Simulation summary

Y6GaBi2 (#157) | HSEsol | density of states within about 0.4 eV of the Fermi level: 1.017 states/eV per atom